monoclinic ZrHf2SSe5 (Cm), (001) in-plane biaxial strain of -1% by rVV10 -> strain energy per atom 2.131 meV per atom, ⟨σ_∥⟩ (tension positive) -1.364 GPa
orthorhombic Cu2GeSe3 (Imm2) by optB88-vdW (remark: doubtful: it includes the strain energy of another functional's geometry) -> ΔH_f -0.23 eV per atom [observed: formation enthalpy = -173.9 kJ/mol (298 K, EMF)]
Li2Ga2Se3Te (C2) by r²SCAN (remark: without LO-TO splitting) -> top zone-centre optical mode 338 1/cm
orthorhombic AlCoTa (Imma) by r²SCAN (remark: without LO-TO splitting) -> top zone-centre optical mode 540 1/cm